Simulation summary

InScKCsCl<sub>6</sub> (space group R3); DD-r2SCANH; calculated energy band gap: 5.20 eV
AlIn<sub>5</sub>Sb<sub>6</sub> (space group R3); HSEsol; calculated energy band gap: 0.47 eV
VNi (space group Pm-3m); r2SCAN; calculated energy band gap: 0.00 eV
LiScPtSn (space group F-43m), +3% biaxial strain in the (001) plane, other dimensions held; HSEsol; calculated energy band gap: 0.90 eV
Ru<sub>2</sub>YP<sub>2</sub> (space group I4/mmm); HISS; calculated energy band gap: 0.00 eV
rhombohedral BaTiO3 (space group R3m), +2.25% uniaxial strain along [11-20], other dimensions held; revTPSS; calculated energy band gap: 2.64 eV; vs measured: BaTiO3 (P4mm): band gap = 3.3 eV (n-type)
In3GaAlN5 (space group #160); HSE06; calculated energy band gap: 1.28 eV
InNi<sub>2</sub>Ag (space group P6<sub>3</sub>/mmc), at the lattice parameters of MgNi<sub>2</sub>In; HSE12; calculated energy band gap: 0.00 eV
PbNaCl<sub>3</sub> (space group Pm); TASK; calculated energy band gap: 5.26 eV
Ga<sub>5</sub>Ti<sub>3</sub> (space group Pmmm); HSE06; calculated energy band gap: 0.00 eV
InLi<sub>2</sub>CaS<sub>4</sub> (space group I-42m), at the lattice parameters of CaAg<sub>2</sub>InS<sub>4</sub>; HSE06; calculated energy band gap: 0.00 eV
pyrophyllite dehydroxylate (Al<sub>2</sub>Si<sub>4</sub>O<sub>11</sub>), (001)-plane biaxial strain: +2.25%; GW (G₀W₀@PBEsol); calculated energy band gap: 7.07 eV
CuTa<sub>2</sub>Hf (space group P4/mmm); HSE06; calculated energy band gap: 0.00 eV
Mg<sub>2</sub>Ca<sub>2</sub>PAsI<sub>2</sub> (space group P2/m); PBEsol; calculated energy band gap: 0.79 eV
SnSi3Ge6 (space group Cm); HSE06; calculated energy band gap: 0.83 eV
CdGdPtGe2 (space group F222); HSE06; calculated energy band gap: 0.00 eV